DFT results

An O atom (bonded to 2 Ga and 1 Zn; 3.26 Å from the defect) at interstitial H (charge +1; as a hydroxyl; nearest metals Zn at 2.5 Å, In at 2.6 Å, Ga at 2.6 Å, Zn at 2.6 Å and Zn at 2.8 Å) in a-InGaZnO₄ at a low density of 4.75 g/cm³ was studied in HSE06 on r2SCAN geometries (remark: such values missed their lab check; a learned potential made the glass; includes a lasting rearrangement of the glass), where its oxygen-17 quadrupolar coupling C_Q equals 5.42 MHz.
Within LAK on r2SCAN geometries, an O atom (bonded to 3 In and 1 Zn at 2.07 to 2.45 Å) in a-InGaZnO (In:Ga:Zn = 4:2:3) (defect-free, melt-quenched sample 3) (remark: such values missed their lab check; a learned potential made the glass) is found to have an oxygen-17 quadrupolar coupling C_Q of 4.06 MHz.
Within LAK on r2SCAN geometries, an O atom (bonded to 2 In and 1 Zn; to 3 In and 1 Zn without the defect; 2.69 Å from the defect) at an O vacancy (charge +2; the missing O was bonded to 1 In, 1 Ga and 2 Zn; nearest metals Ga at 1.9 Å, In at 2.4 Å, Zn at 2.4 Å, Zn at 2.9 Å and Zn at 3.0 Å) in a-InGaZnO (In:Ga:Zn = 3:1:2) (remark: such values missed their lab check; a learned potential made the glass; includes a lasting rearrangement of the glass) is found to have an oxygen-17 quadrupolar coupling C_Q of -3.64 MHz.
Within r²SCAN, an O atom (bonded to 2 In and 1 Zn; 3.29 Å from the defect) at an O vacancy holding one H (charge +1; as H on metal; the missing O was bonded to 1 In, 1 Ga and 2 Zn; nearest metals Ga at 1.8 Å, Zn at 2.0 Å, In at 2.1 Å, Zn at 2.7 Å and Zn at 3.0 Å) in amorphous In-Ga-Zn oxide (In:Ga:Zn = 5:1:6) (remark: such values missed their lab check; a learned potential made the glass) is found to have an oxygen-17 quadrupolar coupling C_Q of 4.43 MHz and an electric field gradient asymmetry parameter of 0.54.